When the (110) tetragonal Sr₂ZnN₂ surface (space group No. 139) (Sr₂ZnN₂ termination above Sr₂ZnN₂) is calculated with r²SCAN, the Δz of surface Sr (positive away from the slab center) is -0.04 angstrom, the Δz of surface N (positive away from the slab center) is -0.10 angstrom and the Δz of surface Zn (positive away from the slab center) is 0.02 angstrom.
When a (001) slab of triclinic RbZn₂(HPO₄)(PO₄) (space group No. 2) (H termination above O and PO) is calculated with r²SCAN, the Δz of surface H (positive away from the slab center) is 0.12 angstrom.
When the (101) tetragonal BaZrN₂ surface (space group No. 129) (Ba termination above N) is calculated with r²SCAN, the Δz of surface Ba (positive away from the slab center) is -0.23 angstrom.
We ran r²SCAN on the (100) surface of SrCu2Sn2 (space group C2/m) (ending in half a plane of Sr over Sn) and found that its Δz of surface Sr (positive away from the slab center) is -0.38 angstrom.